DFT results

Calculations on ScZnAl in No. 71 with r2SCAN meta-GGA (remark: the magnetic order is undecided) yield a largest atomic moment of 0.09 μB, a magnetisation of 0.03 T, a size of the spin polarisation at Fermi level of 10 % and a lead of parallel spins over the best other order of 1 meV per magnetic atom.

Calculations on the (210) surface of SnI2Cl2 in C2/c with r2SCAN+rVV10 yield a surface energy of 0.11 J/m2.